DFT results

With r2SCAN+rVV10, we obtain for CsPrCdTe3 in Cmcm a shear modulus of 13 GPa and an elastic modulus of 31 GPa. With r2SCAN, we obtain for orthorhombic ScGeSi in No. 63 a shear modulus of 67.1 GPa and an elastic modulus of 161 GPa. With r2SCAN, we obtain for InAlTe3 in Cc a shear modulus of 14 GPa and an elastic modulus of 36 GPa. With r2SCAN, we obtain for Cu2MnGeS4 in Pmn21 a shear modulus of 30 GPa and an elastic modulus of 79 GPa.